Simulation summary

compound, symmetry, case, functional, computed gap between filled and empty levels [eV], net spin moment of the cell [μB], largest spin moment on one atom [μB]
La2ZnCrO6, No. 148, "point defect Al_Zn, 1 in 4", HSE06, 1.456, 9, 2.789